DFT results

crystal & space group & system & theory & result \\
\hline
CuAlTi₂O₆ & R3, rhombohedral & biaxially strained by -1.2% in the (0001) plane & PBEsol & strain-induced change in total energy 3.869 meV per atom; average in-plane normal stress (+ tensile, − compressive) -5.348 GPa \\
In₄AlP₂Sb₃ & Imm2, orthorhombic & biaxially strained by +0.5% in the (001) plane & MACE-MPA-0 (machine-learned potential) & strain-induced change in total energy 0.266 meV per atom; average in-plane normal stress (+ tensile, − compressive) 0.280 GPa \\
Mn₂Fe₂PtNi₅ & P4mm, tetragonal & - & r²SCAN+rVV10 & ΔEf -0.14 eV atom⁻¹ \\
LuGaAl₂O₆ & Cm, monoclinic & - & rSCAN & volume per atom 11.2 Å3/atom \\